orthorhombic PtGeSe(010)/tetragonal BiOBr(001) interface; r2SCAN+rVV10 with HSE06 band edges; VBO (PtGeSe relative to BiOBr): 2.11 eV
rhombohedral YOF(0001)/trigonal CaI$_2$(0001) interface; r2SCAN+rVV10 with HSE06 band edges; VBO (YOF relative to CaI$_2$): -0.51 eV; CBO (YOF relative to CaI$_2$): 1.87 eV
F-43m GaSb(110) on F-43m CdSe(110), fit 2; r2SCAN+rVV10 with HSE06 band edges (remark: this method missed its lab check); VBO (GaSb relative to CdSe): 1.49 eV; CBO (GaSb relative to CdSe): 0.71 eV
tetragonal AlGaAs$_2$(112) [zincblende (110)]/cubic CdTe(110) interface; r2SCAN+rVV10 with HSE06 band edges; VBO (AlGaAs$_2$ relative to CdTe): 0.19 eV; CBO (AlGaAs$_2$ relative to CdTe): 0.65 eV
P-3m1 BaMg2Bi2(0001) on F-43m AlP(111)A; r2SCAN+rVV10 with HSE06 band edges; VBO (BaMg$_2$Bi$_2$ relative to AlP): 1.36 eV; CBO (BaMg$_2$Bi$_2$ relative to AlP): -0.33 eV
tetragonal MgF$_2$(100)/orthorhombic BaTiO$_3$(100) interface; r2SCAN+rVV10 with HSE06 band edges; VBO (MgF$_2$ relative to BaTiO$_3$): -3.44 eV; CBO (MgF$_2$ relative to BaTiO$_3$): 2.68 eV
tetragonal CdZnTe$_2$(100) [zincblende (110)]/perovskite CaSnO$_3$(100) interface; r2SCAN+rVV10 with HSE06 band edges; VBO (CdZnTe$_2$ relative to CaSnO$_3$): 2.32 eV; CBO (CdZnTe$_2$ relative to CaSnO$_3$): -0.36 eV
tetragonal BaTiO$_3$(110)/rhombohedral B(11$\bar{2}$0) interface; r2SCAN+rVV10 with HSE06 band edges; VBO (BaTiO$_3$ relative to B): -3.92 eV; CBO (BaTiO$_3$ relative to B): -2.69 eV